Simulation summary

Within LDA, an antimony atom occupying a tellurium lattice site (Sb_{Te}) (next to 4 Ag and 2 Bi) in Ag₃BiTe₄ [C2/m] (substitution level 1/12) is found to have a density of electronic states g(E) within roughly 0.4 eV on either side of the Fermi level of 0.436 states/eV per atom. ordered SrMgSi₀.₅Sn₀.₅ [P2₁/m] was studied in PBEsol, where its formation energy per atom equals -0.50 eV/atom.